Calculated properties

When the (001) surface of CeCrN2 (space group Pnma) is calculated with DFT-PBEsol, the surface formation energy is 1.64 J m-2.
We ran derived from DFT (r²SCAN) on In2S3 (space group R-3c) and found that its starting DFT (r2SCAN) gap for G0W0 is 1.07 eV.
When Be15Cu2Ti2 (space group R-3m) is calculated with the RPA on the volume (on r²SCAN's orbitals), the equilibrium volume V0 within the random phase approximation (RPA) is 9.18 Å3/atom.
When Nb5Ge4 (space group Pnma) is calculated with DFT-r2SCAN, the net magnetization is 0.00 μB per atom.
When the (110) surface of NiPt8 (space group I4/mmm) is calculated with DFT-r2SCAN, the surface formation energy is 1.96 J m-2.
We ran DFT-r2SCAN on NOZr3 (space group R-3) and found that its mean atomic volume is 14.4 Å3/atom.
Measurements on Fe (Im-3m) find a saturation moment per atom of 2.2 μB (bcc, 0 K). When ferrite (Fe) is calculated with DFT-r2SCAN, the net magnetization is 2.65 μB per atom.
We ran DFT-r2SCAN on LaO9V3 (space group C2221) and found that its formation energy per atom is -2.83 eV per atom.